Rb2YNp3O12 (P-1, no. 2)
functional: r2SCAN+U
Bader volume averaged over Rb sites: 31.4 Å^3
Bader volume averaged over Y sites: 12.6 Å^3
Bader volume averaged over Np sites: 14.0 Å^3
Bader volume averaged over O sites: 17.5 Å^3

Li4DyY3S8 (R-3m, no. 166)
functional: r2SCAN
Bader volume averaged over Li sites: 4.0 Å^3
Bader volume averaged over Dy sites: 15.3 Å^3
Bader volume averaged over Y sites: 14.1 Å^3
Bader volume averaged over S sites: 31.7 Å^3

La2Rh3Sb2 (I213, no. 199)
functional: r2SCAN
Bader volume averaged over La sites: 22.1 Å^3
Bader volume averaged over Rh sites: 20.9 Å^3
Bader volume averaged over Sb sites: 29.6 Å^3

TlSO2Br (Pmmn)
functional: r2SCAN+rVV10
Bader volume averaged over Tl sites: 29.8 Å^3
Bader volume averaged over S sites: 12.5 Å^3
Bader volume averaged over Br sites: 33.0 Å^3
Bader volume averaged over O sites: 18.2 Å^3

V4OF11 (C2, no. 5)
functional: r2SCAN+U
Bader volume averaged over V sites: 7.5 Å^3
Bader volume averaged over O sites: 14.9 Å^3
Bader volume averaged over F sites: 14.1 Å^3

Ba8Sb5Te (I-4, no. 82)
functional: r2SCAN+rVV10
Bader volume averaged over Ba sites: 30.5 Å^3
Bader volume averaged over Sb sites: 54.8 Å^3
Bader volume averaged over Te sites: 52.4 Å^3

Sr6Pd2In (Immm, no. 71)
functional: r2SCAN
Bader volume averaged over Sr sites: 26.7 Å^3
Bader volume averaged over Pd sites: 42.7 Å^3
Bader volume averaged over In sites: 64.6 Å^3

La5MgS8 (I-4, no. 82)
functional: r2SCAN
Bader volume averaged over La sites: 20.7 Å^3
Bader volume averaged over Mg sites: 6.9 Å^3
Bader volume averaged over S sites: 27.5 Å^3

TbCu4Au (F-43m)
functional: r2SCAN
Bader volume averaged over Tb sites: 15.0 Å^3
Bader volume averaged over Cu sites: 12.9 Å^3
Bader volume averaged over Au sites: 21.5 Å^3

Pd5Se (Cmmm, no. 65)
functional: r2SCAN
Bader volume averaged over Pd sites: 15.2 Å^3
Bader volume averaged over Se sites: 16.1 Å^3

AgAsO4 (C2/c, no. 15)
functional: r2SCAN
Bader volume averaged over Ag sites: 16.5 Å^3
Bader volume averaged over As sites: 7.6 Å^3
Bader volume averaged over O sites: 16.0 Å^3

Nb2Co3B2 (C2/m)
functional: r2SCAN
Bader volume averaged over Nb sites: 12.4 Å^3
Bader volume averaged over Co sites: 11.1 Å^3
Bader volume averaged over B sites: 9.1 Å^3